HSE06 predicts that Rb5AuO2Te (P4/mmm) has a density of 4.221 g/cm3, an average distance from each atom to its closest neighbor of 2.664 Å, a lattice parameter a of 5.685 Å, a unit-cell parameter c of 9.542 Å and an avg. distance from Rb to its 2 NNs of 2.839 Å.
r2SCAN predicts that a neutral vacancy on the selenium sublattice in a sheet of ClScSe (36-atom cell) (remark: doubtful) has a net spin magnetisation per cell of 0.500 μ_B and a largest local spin magnetic moment μ_spin of 0.062 μ_B.